Calculated properties

| Formula | Space group | System | Theory | Remark | Result |
|---|---|---|---|---|---|
| Al8SbAs7 | F-43m | Be on Al's site, an ordered alloy, on the 16e site with 3 As + 1 Sb neighbours at a mean 2.49 Å | DD-RSH-CAM | this method missed its lab check | highest stable charge 0.00 e; lowest stable charge -1 e |
| rhombohedral Bi₂Se₃ | No. 166 | point defect Ptᵢ | DD-RSH-CAM | a lower state may be missing; a further charge may be stable; a charge may not be stable; this method missed its lab check | highest stable charge 4 e |
| WO₃ | No. 14 | point defect N_O, 4e Wyckoff site, 2 W neighbours, mean distance 1.97 Å | r2SCAN with HSE06 band edges | this method missed its lab check | highest stable charge 5 e; lowest stable charge -1 e |
| 3R-MoS₂ | - | point defect Au_Mo | DD-RSH-CAM | - | highest stable charge 0.00 e |
| ordered Mg₀.₅Zn₀.₅Se | No. 115 | vanadium at the Zn position, ordered phase of the alloy | DD-RSH-CAM | this method missed its lab check | highest stable charge 1 e; lowest stable charge 0.00 e |
| ordered Ga₀.₈₇₅Al₀.₁₂₅As | No. 216 | point defect Feᵢ, ordered phase of the alloy | DD-RSH-CAM | a lower state may be missing; a further charge may be stable; this method missed its lab check | highest stable charge 2 e; lowest stable charge 0.00 e |
| 2H-MoSe₂ | - | point defect Er_Mo | r2SCAN+rVV10 with HSE06 band edges | this method missed its lab check | highest stable charge 0.00 e |
| luzonite Ga₀.₇₅Al₀.₂₅As | No. 215 | point defect Cd_Ga, ordered phase of the alloy | HSE | not checked against measurements | highest stable charge 0.00 e; lowest stable charge -1 e |
| tetragonal BaTiO₃ | - | point defect Pdᵢ | HSE | the perfect host is probably unstable at 0 K; a lower state may be missing; a further charge may be stable; a charge may not be stable; this method missed its lab check | highest stable charge 3 e |
| orthorhombic Sb₂Se₃ | - | point defect Niᵢ | r2SCAN+rVV10 with HSE06 band edges | a lower state may be missing; a further charge may be stable; a charge may not be stable | highest stable charge 2 e |
| GaAl3P4 | P-43m, no. 215 | bismuth-for-aluminum substitution, an ordered alloy | DD-RSH-CAM | - | highest stable charge 2 e; lowest stable charge 0.00 e |
| ordered In₀.₅Al₀.₅P | No. 115 | point defect Si_P | r2SCAN with HSE06 band edges | a charge may not be stable; this method missed its lab check | highest stable charge 1 e |
| ordered Mg₀.₂₅Zn₀.₇₅Se | No. 215 | point defect I_Se, ordered phase of the alloy | r2SCAN with HSE06 band edges | this method missed its lab check | highest stable charge 1 e; lowest stable charge 0.00 e |
| Ga3AlP4 | P-43m | Ag on Ga's site, an ordered alloy | r2SCAN with HSE06 band edges | a charge may not be stable | highest stable charge 1 e |
| zinc-blende AlSb | - | vanadium at the Al position | r2SCAN+rVV10 with HSE06 band edges | a further charge may be stable; this method missed its lab check | highest stable charge 0.00 e; lowest stable charge -1 e |
| ZnTe | F-43m | Bi on Zn's site | HSE | - | highest stable charge 1 e; lowest stable charge -1 e |